BeP2 (beryllium diphosphide) [#14], under 5 GPa pressure by PBEsol -> orientationally averaged effective hole mass (harmonic average) 0.393 m₀